DFT results

compound & space group & system & theory & cleavage energy E$_{cl}$ [J/m2] \\
\hline
1T-titanium(IV) telluride & P-3m1, no. 164 & 2D slab, 4L & PBE+D3(BJ) & 0.7 \\